phonons alone in r²SCAN, at 300 K predicts that ThS in P6₃/mmc, hexagonal has a mean free path of electrons at 300 K in r2SCAN of 6.9 nm.